Simulation summary

PBEsol gives a (10-10)-oriented NiAs-type VP surface (P63/mmc, #194) (8.0 Å slab) a γ_surf of 1.9 J/m2. PBE+D3 gives the (11-20) surface of InGaP2 (P3m1) (4.0 Å film) a calculated energy band gap of 1.9 eV. Experiment gives bulk Ga0.5In0.5P (alloy, F-43m) a band gap of 1.9 eV (298 K, direct, random alloy (disordered Ga/In)). LDA gives a (110)-oriented NaSi2N3 surface (Cmc21, #36) (14.3 Å slab) an E_vac − E_VBM of 4.7 eV. PBE+D3 predicts that the (100) surface of α-cristobalite SiO2 (P41212) (7.6 Å film) has a calculated energy band gap of 5.5 eV. In the lab, bulk SiO2 (amorphous, fused silica) shows a band gap of 9.0 eV (298 K).